| Compound | System | Method | Remark | O 1s binding energy shift without final-state effects, relative to the O average in the defect-free film [eV] | Initial-state O 1s core-level binding energy shift relative to the same atom in the defect-free structure [eV] |
|---|---|---|---|---|---|
| amorphous In-Ga-Zn oxide (In:Ga:Zn = 5:1:6) | O atom (bonded to 2 Ga and 1 Zn; 3.68 Å from the defect) at interstitial H (charge +1; as a hydroxyl; nearest metals Zn at 2.6 Å, Ga at 2.7 Å, Zn at 2.8 Å, Zn at 2.8 Å and In at 2.9 Å) | r2SCAN meta-GGA | not checked against measurements; a learned potential made the glass; without the cell's charged background, about 0.2 eV higher per unit of positive charge; with the core hole its sign may differ | 0.13 | 0.06 |
| amorphous InGaZnO$_4$ | O atom (neighbours Ga at 2.05 Å (which has 6 O), In at 2.11 Å (6 O), In at 2.15 Å (3 O), In at 2.25 Å (5 O); 2.14 Å from the defect) at an O vacancy (charge 0; the missing O was bonded to 3 In and 1 Ga; nearest metals In at 1.7 Å, In at 2.2 Å, Ga at 2.2 Å, In at 2.3 Å and Ga at 3.5 Å) | r2SCAN meta-GGA | not checked against measurements; a learned potential made the glass; it may ionize in a larger cell; with the core hole its sign may differ | 0.07 | 0.64 |
| amorphous oxide with a metal composition of In:Ga:Zn = 1:1:4 | O atom (bonded to 1 Ga and 2 Zn; 2.03 Å from the defect) at an O vacancy (charge +2; the missing O was bonded to 1 Ga and 3 Zn; nearest metals Zn at 2.2 Å, Zn at 2.4 Å, Ga at 2.4 Å, Zn at 2.6 Å and Ga at 3.1 Å) | r2SCAN meta-GGA | not checked against measurements; a learned potential made the glass; without the cell's charged background, about 0.2 eV higher per unit of positive charge; with the core hole its sign may differ | 0.09 | 0.43 |
| amorphous oxide with a metal composition of In:Ga:Zn = 1:4:1 | O atom (bonded to 1 In and 2 Ga; 1.71 Å from the defect) at an O vacancy holding two H (charge +2; as one H on metal and a hydroxyl; the missing O was bonded to 3 Ga; nearest metals Ga at 1.8 Å, Ga at 2.4 Å, Ga at 2.8 Å, Ga at 2.9 Å and Ga at 3.1 Å) | r2SCAN meta-GGA | not checked against measurements; a learned potential made the glass; without the cell's charged background, about 0.2 eV higher per unit of positive charge; with the core hole its sign may differ | 0.34 | 0.54 |
| amorphous oxide with a metal composition of In:Ga:Zn = 2:1:1 | O atom (bonded to 3 In and 1 Zn; to 2 In, 1 Ga and 1 Zn without the defect; 2.71 Å from the defect) at an O vacancy (charge +2; the missing O was bonded to 3 In and 1 Zn; nearest metals In at 2.2 Å, In at 2.2 Å, In at 2.4 Å, Zn at 2.9 Å and In at 3.6 Å) | r2SCAN meta-GGA | not checked against measurements; a learned potential made the glass; includes a lasting rearrangement of the glass; without the cell's charged background, about 0.2 eV higher per unit of positive charge; with the core hole its sign may differ | 0.03 | -0.35 |
| amorphous In-Zn oxide (In:Zn = 1:3) | O atom (bonded to 3 In and 1 Zn; 2.53 Å from the defect) at an O vacancy (charge +2; the missing O was bonded to 2 In and 1 Zn; nearest metals In at 2.3 Å, Zn at 2.3 Å, In at 2.7 Å, Zn at 2.8 Å and Zn at 2.9 Å) | r2SCAN meta-GGA | not checked against measurements; a learned potential made the glass; without the cell's charged background, about 0.2 eV higher per unit of positive charge; with the core hole its sign may differ | 0.13 | 0.38 |
| amorphous oxide with a metal composition of In:Ga:Zn = 1:1:2 | O atom (bonded to 2 In and 2 Zn; 3.44 Å from the defect) at interstitial H (charge +1; as a hydroxyl; nearest metals Zn at 2.5 Å, Zn at 2.6 Å, Zn at 2.6 Å, Zn at 2.9 Å and Zn at 3.0 Å) | r2SCAN meta-GGA | not checked against measurements; a learned potential made the glass; includes a lasting rearrangement of the glass; without the cell's charged background, about 0.2 eV higher per unit of positive charge; with the core hole its sign may differ | 0.36 | 0.02 |
| a-InGaO (In:Ga = 3:1) | O atom (bonded to 3 In and 1 Ga; to 2 In and 1 Ga without the defect; 3.59 Å from the defect) at interstitial H (charge +1; as a hydroxyl; nearest metals Ga at 2.3 Å, In at 2.6 Å, In at 2.8 Å, In at 3.0 Å and In at 3.0 Å) | r2SCAN meta-GGA | not checked against measurements; a learned potential made the glass; without the cell's charged background, about 0.2 eV higher per unit of positive charge; with the core hole its sign may differ | -0.04 | 0.34 |
| a-InGaO (In:Ga = 1:1) | O atom (bonded to 3 In and 1 Ga; 3.90 Å from the defect) at an O vacancy holding two H (charge 0; as two H on metals; the missing O was bonded to 1 In and 2 Ga; nearest metals Ga at 1.9 Å, Ga at 2.0 Å, In at 2.2 Å, In at 3.2 Å and Ga at 3.2 Å) | r2SCAN meta-GGA | not checked against measurements; a learned potential made the glass; with the core hole its sign may differ | 0.14 | -0.02 |
| amorphous oxide with a metal composition of In:Ga:Zn = 1:2:1 | O atom (bonded to 2 Ga and 1 Zn; 3.45 Å from the defect) at interstitial H (charge -1; as H on metal; nearest metals In at 1.8 Å, Ga at 2.2 Å, Ga at 2.7 Å, Zn at 3.1 Å and In at 3.1 Å) | r2SCAN meta-GGA | not checked against measurements; a learned potential made the glass; usually not the lowest form at this charge; without the cell's charged background, about 0.2 eV higher per unit of positive charge; with the core hole its sign may differ | 0.09 | -0.04 |
| amorphous In-Ga-Zn oxide (In:Ga:Zn = 4:2:3) | O atom (bonded to 1 In and 2 Zn; to 1 In, 1 Ga and 2 Zn without the defect; 1.54 Å from the defect) at interstitial H (charge -1; as a hydroxyl; nearest metals Zn at 2.3 Å, Ga at 2.3 Å, Zn at 2.6 Å, Zn at 2.7 Å and In at 2.7 Å) | r2SCAN meta-GGA | not checked against measurements; a learned potential made the glass; metals trap two of the electrons, and in HSE06 such forms are almost never as stable as charge +1; without the cell's charged background, about 0.2 eV higher per unit of positive charge; with the core hole its sign may differ | -0.48 | -0.84 |
| a-InGaO (In:Ga = 1:2) | O atom (bonded to 1 In and 2 Ga; 3.26 Å from the defect) at interstitial H (charge +1; as a hydroxyl; nearest metals Ga at 2.5 Å, Ga at 2.6 Å, In at 2.7 Å, Ga at 2.7 Å and In at 2.9 Å) | r2SCAN meta-GGA | not checked against measurements; a learned potential made the glass; includes a lasting rearrangement of the glass; without the cell's charged background, about 0.2 eV higher per unit of positive charge; with the core hole its sign may differ | 0.22 | 0.31 |